Simulation summary

amorphous mixed oxide of indium, gallium and zinc in the atomic proportions 1:4:1, O atom (bonded to 3 Ga; 2.22 Å from the defect) at an O vacancy holding two H (charge +2; as one H on metal and a hydroxyl; the missing O was bonded to 1 In, 1 Ga and 1 Zn; nearest metals Ga at 2.0 Å, In at 2.2 Å, Zn at 2.2 Å, Ga at 3.2 Å and Ga at 3.8 Å) | r2SCAN (remark: such values missed their lab check; a learned potential made the glass) | electric quadrupole coupling constant C_Q of the O-17 nucleus 4.45 MHz | η_Q 0.56
rutile TiO2 (P42/mnm), Ru on Ti's site, charge 0, spin 1, about D2h symmetry, nucleus: Ru with 6 O at 1.94 to 2.00 Å, part of the defect and with the most spin | PBEsol on HSE06 geometries | integrated spin magnetization in the atom's Voronoi volume 1.290 electrons
a-InGaZnO₄, bare surface, band of the symmetric C-H stretch of CH3 bonded to Ga (one mode per cell) at the reacting site before the step AlMe2* → AlMe* + Me* (earlier: AlMe3 monomer dissociates at its bond to Me), cell area 1.2 nm² | rev-vdW-DF2 (remark: such values missed their lab check in r2SCAN+rVV10; one small patch, and a learned potential made the glass) | harmonic vibrational frequency 2952 1/cm
H-covered Si(110) with one adatom bound to each topmost Si, etch step H2O2(g) → H2O (near the surface, with no covalent bond to it) + O (on the site's own Si and its neighbour Si), with the surface's Si-Si (the named bond) parted (the first reaction of H2O2 near the Si-Si chain bond of (*Si)(*SiH)2Si(OH)), 1.25 nm² surface cell | r2SCAN+rVV10 (remark: a structure isn't fully relaxed) | zero-point vibrational energy (ZPVE) correction to the barrier height from the adsorbed state -0.06 eV | ZPE correction to E_TS (referenced to the separated reactants) -0.01 eV